DFT results

SCAN+rVV10 gives CrB-type VB in Cmcm (-0.75% uniaxial strain along [100]) a N(E) within ~0.2 eV of E_F of 0.283 states/eV per atom, a mean carrier speed at the Fermi energy of 4.224 10⁵ m/s, a total energy per atom referenced to zero strain of 0.746 meV per atom and a σ (uniaxial, tension positive) of -3.824 GPa. PET-OMAD-S (machine-learned potential) gives rhombohedral Mo4Se3 in R-3m, No. 166 an atomic volume of 16.4 A^3/atom. MEAM (force field) gives monoclinic Fe2Co2Ni5 in C2/m, No. 12 a lowest Γ-point phonon frequency excluding acoustic modes (imaginary reported as negative) of 170.0 cm^-1. PBEsol0 gives triclinic Fe3AlInSi3 in P-1, No. 2 (remark: doubtful) a calculated electronic band gap of 1.47 eV.